Calculated properties

r²SCAN predicts that Sn2PbGe8Si3 [Cm, #8] (remark: doubtful: it includes the strain energy of another functional's geometry) has an energy of mixing from Sn3Ge8Si3 and Pb3Ge8Si3 in the Cm structure of 2.695 meV/atom.